DFT results

r2SCAN+rVV10 run on HfO2(001) (monoclinic, hydroxylated, bridging OH at 7.6 nm⁻²), surface Hf atom (bonded to 6 O, and to N of the adsorbate; 1.2 Å below the adsorbate-free surface's top heavy atom) beside intact adsorbed NF3, θ = 0.95 nm⁻² (remark: at best metastable, as a reacted form is lower) finished: minimum bond distance r_min(Hf–O) = 1.97 Å, longest Hf-O bond distance = 2.21 Å, surface–adsorbate Hf–N bond length = 2.81 Å